Calculated properties

| Formula | Space group | Theory | Result |
|---|---|---|---|
| BaPbZr₂O₆ | R3 | SevenNet-l3i5 (machine-learned potential) | B_0 67 GPa |
| YCoSn | Pnma | r2SCAN+rVV10 | formation enthalpy -0.47 eV/atom |